Al2 N1 P1 (Pmc2₁, orthorhombic), (110) surface plane, 9.0 Å thick layer
functional: HSE06
calculated minimum direct band gap: 2.714 eV

Na2PtS2 (Immm)
functional: mTASK
calculated minimum direct band gap: 2.506 eV

InAlPSb (Cc), (010) surface, 12.7 Å film
functional: HISS+SOC
calculated minimum direct band gap: 2.077 eV

RbSr2TaO5 (Immm), (010) surface, 12.5 Å film
functional: HSE06
calculated minimum direct band gap: 3.090 eV

Ba1 Mg1 O2 (Pnma, orthorhombic), (001) surface plane, 6.0 Å thick layer
functional: HISS+SOC
calculated minimum direct band gap: 4.787 eV

Ag2 As1 S4 Tl1 (I222, orthorhombic)
functional: HISS
calculated minimum direct band gap: 2.274 eV
hole effective mass (harmonic mean over directions): 0.452 m0

AgAlO2 (P63/mmc), (10-10) surface, 7.5 Å film
functional: HISS
calculated minimum direct band gap: 4.410 eV

Cu3 In1 O2 (Cmce, orthorhombic), (110) surface plane, 11.4 Å thick layer
functional: HSE06
calculated minimum direct band gap: 1.119 eV